At the DFT (r2SCAN) level, Cs1 O3 Rb1 Sn2 (R-3m) (-1.6% biaxial strain in the (10-10) plane) shows a lowest zone-center optical phonon frequency (negative if imaginary) of 52.77 cm⁻¹. According to DFT-PBEsol, Ga2 Ni2 Sn1 (P-3m1) (-1.5% biaxial strain in the (0001) plane) has a lowest zone-center optical phonon frequency (negative if imaginary) of 106.5 cm⁻¹. At the DFT-PBEsol level, Cu1 In4 Ni1 (P4/mmm) shows a lowest zone-center optical phonon frequency (negative if imaginary) of 74.50 cm⁻¹. At the DFT (r2SCAN) level, B1 Pt1 Rh2 Y1 (P4/mmm) shows a lowest zone-center optical phonon frequency (negative if imaginary) of 77.98 cm⁻¹. According to hybrid DFT (HSE06), BaMgAg2 (R-3m) has a lowest zone-center optical phonon frequency (negative if imaginary) of 60.88 cm⁻¹. At the DFT-PBEsol level, Ge2Si5C (Pmm2) shows a lowest zone-center optical phonon frequency (negative if imaginary) of 90.23 cm⁻¹. At the DFT (LDA) level, C1 Ge4 Si5 (I-4m2) (at 12 GPa) shows a lowest zone-center optical phonon frequency (negative if imaginary) of 61.17 cm⁻¹. According to DFT (r2SCAN), Ni6 Sn1 Ta1 (P4/mmm) has a lowest zone-center optical phonon frequency (negative if imaginary) of 116.6 cm⁻¹. At the r²SCAN+D3(BJ)-ATM level, Li1 Se3 V1 (Cm) shows a lowest zone-center optical phonon frequency (negative if imaginary) of 66.59 cm⁻¹. According to vdW-DF-C09, rock-salt cadmium sulfide (+1.5% uniaxial strain along [001]) has a lowest zone-center optical phonon frequency (negative if imaginary) of 115.9 cm⁻¹. At the DFT (r2SCAN) level, ZrSnO4 (Cmmm) (at 2 GPa) shows a lowest zone-center optical phonon frequency (negative if imaginary) of 115.4 cm⁻¹. According to hybrid DFT (HSE06), Au2 Ga1 Y3 (P4/mmm) (+1.5% uniaxial strain along [100], other dimensions held) has a lowest zone-center optical phonon frequency (negative if imaginary) of 45.57 cm⁻¹.